Calculated properties

Bis(ethylcyclopentadienyl)ruthenium adsorbed on a full inhibitor layer of benzotriazole (bound by benzotriazole + OH* → C6H4N3* + H2O; 2.1 per nm²) on non-crystalline SiO₂ with 4.1 surface OH groups per square nanometer (surface cell area 1.45 nm², p = 10 Pa) was studied in transition-state theory on optB88-vdW//r2SCAN+rVV10 (remark: not checked against measurements; one patch of a glass that a learned potential made; the slab has a lower form; with estimated vibrations), where its log10 of the equilibrium fractional coverage by the intact molecule at 250 °C, ignoring reactions equals -2.3.

Tricarbonyl(trimethylenemethane)ruthenium adsorbed on a full inhibitor layer of benzotriazole (bound by benzotriazole → C6H5N3*; 1.9 per nm²), less one molecule per cell, on bare Ru(0001) (1.57 nm² cell, gas at 10 Pa) was studied in transition-state theory on rev-vdW-DF2//r2SCAN+rVV10 (remark: not checked against measurements; with estimated vibrations), where its log10 of the equilibrium fractional coverage by the intact molecule at 250 °C, ignoring reactions equals 0.0.

MoCl5 adsorbed on a full inhibitor layer of (dimethylamino)trimethylsilane (bound by SiMe3(NMe2) → SiC3H9* + C2H6N*; 0.8 per nm²) on clean, unfunctionalized surface of amorphous HfO₂ (surface cell area 1.19 nm², p = 10 Pa) was studied in transition-state theory on rev-vdW-DF2//r2SCAN+rVV10 (remark: not checked against measurements; one patch of a glass that a learned potential made; with estimated vibrations), where its log10 of the equilibrium fractional coverage by the intact molecule at 400 °C, ignoring reactions equals 0.0.

Within transition-state theory on rev-vdW-DF2//r2SCAN+rVV10, pyrrole adsorbed on clean W(110) surface (surface cell area 1.13 nm², p = 10 Pa) (remark: this method missed its lab check on desorption) is found to have a log10 of the equilibrium fractional coverage by the intact molecule at 250 °C, ignoring reactions of 0.0.

Within transition-state theory on r2SCAN+rVV10, RuO4 adsorbed on a full inhibitor layer of octylphosphonic acid (bound by OctPO3H2 + NH2* → PC8H18O3* + NH3; 4.3 per nm²), less one molecule per cell, on amorphous Si₃N₄ surface with 4.3 NH₂ nm⁻² and 4.3 NH nm⁻² (surface cell area 1.16 nm², p = 10 Pa) (remark: not checked against measurements; one patch of a glass that a learned potential made; the reference layer relaxed to a lower form; the slab has a lower form; with estimated vibrations) is found to have a log10 of the equilibrium fractional coverage by the intact molecule at 250 °C, ignoring reactions of -8.3.

Within transition-state theory on HSE06-D3(BJ)//r2SCAN+rVV10, bis(ethylbenzene)molybdenum adsorbed on non-crystalline Al₂O₃ with 7.2 surface OH groups per square nanometer (surface cell area 2.22 nm², p = 10 Pa) (remark: not checked against measurements; one patch of a glass that a learned potential made; the slab has a lower form) is found to have a log10 of the equilibrium fractional coverage by the intact molecule at 250 °C, ignoring reactions of -3.0.

Within transition-state theory on rev-vdW-DF2//r2SCAN+rVV10, tetrakis(dimethylamido)molybdenum adsorbed on a full inhibitor layer of acetic acid (bound by AcOH → C2H3O2* + ½ H2; 5.6 per nm²) on bare TiN(100) (1.78 nm² cell, gas at 10 Pa) (remark: not checked against measurements; its electronic state is in doubt; with estimated vibrations) is found to have a log10 of the equilibrium fractional coverage by the intact molecule at 250 °C, ignoring reactions of -11.4.